Simulation summary

- Sc2TeSe (R3m): DFT (r2SCAN) (remark: metallic, and in good metals electrons carry most of the heat) electronic thermal conductivity from the Wiedemann–Franz law at 300 K 9.0 W/(m K), ratio of bulk modulus to shear modulus 1.67, longitudinal wave speed c_L 5.09 km s⁻¹, shear wave velocity 2.93 km s⁻¹, average elastic wave velocity v_m 3.26 km s⁻¹, T_D 343 K, κ_min 0.76 W/(m K)
- Cu3Al (P4/mmm): DFT (r2SCAN) (remark: metallic, and in good metals electrons carry most of the heat) electronic thermal conductivity from the Wiedemann–Franz law at 300 K 180 W/(m K), ratio of bulk modulus to shear modulus 3.42, longitudinal wave speed c_L 5.31 km s⁻¹, shear wave velocity 2.43 km s⁻¹, average elastic wave velocity v_m 2.74 km s⁻¹, T_D 356 K, κ_min 1.1 W/(m K)
- ScPt2Sn (P63/mmc): DFT (r2SCAN) (remark: metallic, and in good metals electrons carry most of the heat) electronic thermal conductivity from the Wiedemann–Franz law at 300 K 39 W/(m K), ratio of bulk modulus to shear modulus 3.03, longitudinal wave speed c_L 4.30 km s⁻¹, shear wave velocity 2.06 km s⁻¹, average elastic wave velocity v_m 2.32 km s⁻¹, T_D 260 K, κ_min 0.67 W/(m K)
- CaBe2Ge2-type LaIr2Si2: DFT (r2SCAN) (remark: metallic, and in good metals electrons carry most of the heat) electronic thermal conductivity from the Wiedemann–Franz law at 300 K 15 W/(m K), ratio of bulk modulus to shear modulus 2.52, longitudinal wave speed c_L 4.96 km s⁻¹, shear wave velocity 2.53 km s⁻¹, average elastic wave velocity v_m 2.83 km s⁻¹, T_D 324 K, κ_min 0.82 W/(m K)
- Zr4CuP (P4/mcc): DFT (r2SCAN) (remark: metallic, and in good metals electrons carry most of the heat) electronic thermal conductivity from the Wiedemann–Franz law at 300 K 11 W/(m K), ratio of bulk modulus to shear modulus 2.52, longitudinal wave speed c_L 5.36 km s⁻¹, shear wave velocity 2.73 km s⁻¹, average elastic wave velocity v_m 3.06 km s⁻¹, T_D 343 K, κ_min 0.85 W/(m K)
- Sc3Pt2In3 (P-62m): DFT (r2SCAN) (remark: metallic, and in good metals electrons carry most of the heat) electronic thermal conductivity from the Wiedemann–Franz law at 300 K 25 W/(m K), ratio of bulk modulus to shear modulus 2.18, longitudinal wave speed c_L 4.30 km s⁻¹, shear wave velocity 2.29 km s⁻¹, average elastic wave velocity v_m 2.56 km s⁻¹, T_D 280 K, κ_min 0.67 W/(m K)
- Ti7TaC8 (Fm-3m): DFT (r2SCAN) (remark: metallic, and in good metals electrons carry most of the heat) electronic thermal conductivity from the Wiedemann–Franz law at 300 K 55 W/(m K), ratio of bulk modulus to shear modulus 1.33, longitudinal wave speed c_L 9.41 km s⁻¹, shear wave velocity 5.77 km s⁻¹, average elastic wave velocity v_m 6.37 km s⁻¹, T_D 873 K, κ_min 2.5 W/(m K)
- Na5Sn2 (R-3m): DFT (r2SCAN) (remark: metallic, and in good metals electrons carry most of the heat) electronic thermal conductivity from the Wiedemann–Franz law at 300 K 23 W/(m K), ratio of bulk modulus to shear modulus 1.79, longitudinal wave speed c_L 3.42 km s⁻¹, shear wave velocity 1.94 km s⁻¹, average elastic wave velocity v_m 2.15 km s⁻¹, T_D 214 K, κ_min 0.45 W/(m K)